Crystal	Space group	Theory	Result
C7H3BrFNO3	P21	r2SCAN+rVV10	mean Bader atomic volume of carbon 9.5 Å³; mean Bader atomic volume of hydrogen 5.3 Å³; mean Bader atomic volume of oxygen 16.5 Å³; mean Bader atomic volume of nitrogen 6.7 Å³; mean Bader atomic volume of bromine 35.1 Å³; mean Bader atomic volume of fluorine 15.6 Å³
C₂H₂CdClN₃	C2/c, No. 15	r2SCAN+rVV10	mean Bader atomic volume of cadmium 15.7 Å³; mean Bader atomic volume of carbon 11.0 Å³; mean Bader atomic volume of nitrogen 11.6 Å³; mean Bader atomic volume of hydrogen 5.6 Å³; mean Bader atomic volume of chlorine 31.1 Å³
La₂C₂Te	C2/c, No. 15	r²SCAN	mean Bader atomic volume of lanthanum 22.7 Å³; mean Bader atomic volume of carbon 15.9 Å³; mean Bader atomic volume of tellurium 42.9 Å³
SrMg2Au2In	P-3m1	r²SCAN	mean Bader atomic volume of strontium 20.7 Å³; mean Bader atomic volume of magnesium 7.4 Å³; mean Bader atomic volume of gold 39.6 Å³; mean Bader atomic volume of indium 25.9 Å³
Ti3CoAl3Si2	P-62m	r²SCAN	mean Bader atomic volume of titanium 10.9 Å³; mean Bader atomic volume of cobalt 25.4 Å³; mean Bader atomic volume of aluminum 7.5 Å³; mean Bader atomic volume of silicon 25.2 Å³
Nb₃Ru₅B₂ (niobium ruthenium boride)	P4/mbm, No. 127	r²SCAN	mean Bader atomic volume of niobium 12.8 Å³; mean Bader atomic volume of ruthenium 15.9 Å³; mean Bader atomic volume of boron 7.3 Å³
Cs2MoI5Br	I4mm	r2SCAN+U+rVV10	mean Bader atomic volume of cesium 38.6 Å³; mean Bader atomic volume of molybdenum 16.3 Å³; mean Bader atomic volume of iodine 45.5 Å³; mean Bader atomic volume of bromine 40.0 Å³
HfTi2Mn9	C2/m	r²SCAN	mean Bader atomic volume of hafnium 15.8 Å³; mean Bader atomic volume of titanium 11.7 Å³; mean Bader atomic volume of manganese 15.1 Å³
low-temperature GeS₂	Fdd2, No. 43	r2SCAN+rVV10	mean Bader atomic volume of germanium 12.5 Å³; mean Bader atomic volume of sulfur 31.0 Å³
LaEuPd4Si4	P4/mmm	r²SCAN	mean Bader atomic volume of lanthanum 20.5 Å³; mean Bader atomic volume of europium 18.2 Å³; mean Bader atomic volume of palladium 19.2 Å³; mean Bader atomic volume of silicon 16.3 Å³
C₁₅H₁₅AsMoO₃Si	P1̄, No. 2	r2SCAN+rVV10	mean Bader atomic volume of molybdenum 14.3 Å³; mean Bader atomic volume of hydrogen 6.8 Å³; mean Bader atomic volume of silicon 4.5 Å³; mean Bader atomic volume of carbon 11.9 Å³; mean Bader atomic volume of arsenic 25.6 Å³; mean Bader atomic volume of oxygen 19.8 Å³
CaGa2P2	R-3m	r²SCAN	mean Bader atomic volume of calcium 13.5 Å³; mean Bader atomic volume of gallium 17.4 Å³; mean Bader atomic volume of phosphorus 28.3 Å³
YMg6Hf	Cmmm	r²SCAN	mean Bader atomic volume of yttrium 22.1 Å³; mean Bader atomic volume of magnesium 15.1 Å³; mean Bader atomic volume of hafnium 73.8 Å³
Bi₂RhS₄ (bismuth rhodium sulfide)	C2/m, No. 12	r²SCAN	mean Bader atomic volume of bismuth 23.4 Å³; mean Bader atomic volume of rhodium 15.2 Å³; mean Bader atomic volume of sulfur 24.0 Å³
La₂Ge₂Si	C2/m, No. 12	r²SCAN	mean Bader atomic volume of lanthanum 23.9 Å³; mean Bader atomic volume of germanium 26.9 Å³; mean Bader atomic volume of silicon 22.1 Å³
Ta-Mn-Co compound TaMnCo	Imma, No. 74	r²SCAN	mean Bader atomic volume of tantalum 15.2 Å³; mean Bader atomic volume of manganese 12.1 Å³; mean Bader atomic volume of cobalt 12.9 Å³
Y-Ru-Ir compound Y₄RuIr	P2₁/c, No. 14	r²SCAN	mean Bader atomic volume of yttrium 18.9 Å³; mean Bader atomic volume of ruthenium 40.8 Å³; mean Bader atomic volume of iridium 41.6 Å³
Y-Pd-Al compound Y₈Pd₂₄Al	Pm3̄m, No. 221	r²SCAN	mean Bader atomic volume of yttrium 13.5 Å³; mean Bader atomic volume of palladium 18.9 Å³; mean Bader atomic volume of aluminum 5.8 Å³
KAcSiSe₄	P2₁/m, No. 11	r2SCAN+rVV10	mean Bader atomic volume of potassium 22.3 Å³; mean Bader atomic volume of actinium 25.3 Å³; mean Bader atomic volume of silicon 7.8 Å³; mean Bader atomic volume of selenium 38.0 Å³
V-Au compound V₂Au	C2/m, No. 12	r²SCAN	mean Bader atomic volume of vanadium 12.0 Å³; mean Bader atomic volume of gold 20.6 Å³
C₂₂H₂₆F₆N₆O₈PtS₂	P1̄, No. 2	r2SCAN+rVV10	mean Bader atomic volume of fluorine 15.3 Å³
La-Cu-Al compound La₃Cu₄Al₄	I4̄3m, No. 217	r²SCAN	mean Bader atomic volume of lanthanum 24.5 Å³; mean Bader atomic volume of copper 26.0 Å³; mean Bader atomic volume of aluminum 12.5 Å³
Ta-Nb-Ir compound TaNb₂Ir	Ama2, No. 40	r²SCAN	mean Bader atomic volume of tantalum 15.3 Å³; mean Bader atomic volume of niobium 14.6 Å³; mean Bader atomic volume of iridium 23.6 Å³
C6H12PN3S	R3m	r2SCAN+rVV10	mean Bader atomic volume of carbon 8.0 Å³; mean Bader atomic volume of hydrogen 6.3 Å³; mean Bader atomic volume of phosphorus 7.8 Å³; mean Bader atomic volume of nitrogen 11.0 Å³; mean Bader atomic volume of sulfur 35.3 Å³
Tl2ScPaSe4	P2/m	r2SCAN+rVV10	mean Bader atomic volume of thallium 30.1 Å³; mean Bader atomic volume of scandium 11.4 Å³; mean Bader atomic volume of protactinium 21.9 Å³; mean Bader atomic volume of selenium 31.4 Å³
AuScO₃ (gold scandium oxide)	Cmmm, No. 65	r²SCAN	mean Bader atomic volume of gold 16.8 Å³; mean Bader atomic volume of scandium 8.7 Å³; mean Bader atomic volume of oxygen 12.9 Å³
Nb2Se2ICl	Imm2	r2SCAN+rVV10	mean Bader atomic volume of niobium 14.6 Å³; mean Bader atomic volume of selenium 27.1 Å³; mean Bader atomic volume of iodine 35.6 Å³; mean Bader atomic volume of chlorine 26.1 Å³
MgCu₁₄Si (magnesium copper silicide)	Amm2, No. 38	r²SCAN	mean Bader atomic volume of magnesium 4.9 Å³; mean Bader atomic volume of copper 12.1 Å³; mean Bader atomic volume of silicon 15.2 Å³
CeGdS₃ (cerium gadolinium sulfide)	Pnma, No. 62	r²SCAN	mean Bader atomic volume of cerium 19.6 Å³; mean Bader atomic volume of gadolinium 16.6 Å³; mean Bader atomic volume of sulfur 26.8 Å³
Ce₂OCl₃	C2/m, No. 12	r2SCAN+U	mean Bader atomic volume of cerium 21.4 Å³; mean Bader atomic volume of oxygen 14.3 Å³; mean Bader atomic volume of chlorine 31.0 Å³
Tm-Au-Sn compound Tm₂Au₂Sn	P4₂/mnm, No. 136	r²SCAN	mean Bader atomic volume of thulium 15.3 Å³; mean Bader atomic volume of gold 26.2 Å³; mean Bader atomic volume of tin 28.3 Å³
Ta₄Fe₄Si₇ (tantalum iron silicide)	I4/mmm, No. 139	r²SCAN	mean Bader atomic volume of tantalum 14.1 Å³; mean Bader atomic volume of iron 11.2 Å³; mean Bader atomic volume of silicon 13.6 Å³